crystal & space group & case & method & defect formation energy [eV] \\
\hline
tetragonal Cs$_2$SrCdAs$_2$ & P$\bar{4}$m2 & neutral As$_\text{Cd}$, 48-atom cell, from the pure elements & r2SCAN & 1.15 \\